- HgZnBr4, sheet: PBEsol calculated smallest direct gap 2.076 eV
- GaAl2P3 (Cc), +2.4% biaxial strain in the (010) plane: HSE06@PBE calculated smallest direct gap 2.724 eV
- TiSiS4 (P-4m2): r2SCAN+rVV10 calculated smallest direct gap 1.560 eV
- 21R-SiC (R3m, no. 160): PBEsol calculated smallest direct gap 2.836 eV [experiment: SiC (3C, F-43m): smallest direct gap 6.0 eV (298 K)]
- wurtzite SiGe (P63mc, no. 186): PW91 calculated smallest direct gap 0.440 eV
- cristobalite-like GeSe2 (I-42d, no. 122), -1.6% uniaxial deformation along [100]: PBEsol calculated smallest direct gap 1.567 eV [experiment: unstrained GeSe2 (P21/c): band gap 2.5 eV (crystalline)]
- orthorhombic TiSiO4 (Cmmm, no. 65): HSE03 calculated smallest direct gap 2.404 eV
- monoclinic In4S5Se (C2, no. 5): PW91 calculated smallest direct gap 0.490 eV
- orthorhombic SnSiO4 (Cmmm, no. 65): GW (G₀W₀@PBE) calculated smallest direct gap 3.689 eV
- tetragonal Pb2ZrTiO6 (I4mm, no. 107): PBE calculated smallest direct gap 2.713 eV
- trigonal MgZn3S2Se2 (P3m1, no. 156), pressurized to 8 GPa: WC calculated smallest direct gap 2.038 eV
- monoclinic Sc3BN4 (Pm, no. 6), pressurized to 3 GPa: HSE06 calculated smallest direct gap 2.032 eV
- HgCd2S2Se (Imm2): SCAN calculated smallest direct gap 0.575 eV
- MoSTe, two-dimensional crystal, in-plane εxx = εyy = -2%: PBE calculated smallest direct gap 1.572 eV
- Janus SnSSe: HSEsol calculated smallest direct gap 1.978 eV
- tetragonal GeO2, +2% (100) biaxial strain: HSE06 calculated smallest direct gap 3.298 eV [experiment: unstrained GeO2 (rutile, P42/mnm): band gap 4.68 eV]